{"compound": "Sb4S3Te3", "space_group": "Cm", "system": "freestanding sheet, 1 ML", "method": "r2SCAN", "remark": "doubtful", "electron affinity [eV]": 4.8}
{"compound": "AlBAs2(11-20)", "space_group": "R3m", "system": "d_slab = 9.3 Å", "method": "PBE", "electron affinity [eV]": 4.5}
{"compound": "Ag4SeTe", "space_group": "Pc", "system": "(010) surface, 8.7 Å film", "method": "PBEsol+D3(BJ)", "electron affinity [eV]": 4.3}
{"compound": "As4P3I3", "space_group": "Cm", "system": "sheet, 1 layer", "method": "HSEsol", "remark": "doubtful", "electron affinity [eV]": 5.0}
{"compound": "α-MgCl2", "space_group": "R-3m", "system": "sheet, 2 layers", "method": "HSE06@PBE", "electron affinity [eV]": 1.9}
{"compound": "SnPbO2", "space_group": "P4/nmm", "system": "freestanding sheet, 1 ML", "method": "LDA", "remark": "doubtful", "electron affinity [eV]": 2.1}
{"compound": "SrTaNO2(010)", "space_group": "Pmc2_1", "system": "d_slab = 11.5 Å", "method": "PBEsol", "electron affinity [eV]": 3.7}
{"compound": "Hf3S2Se2Te2", "space_group": "C2/m", "system": "freestanding sheet, thickness of 2 layers", "method": "r²SCAN+D3(BJ)", "electron affinity [eV]": 4.9}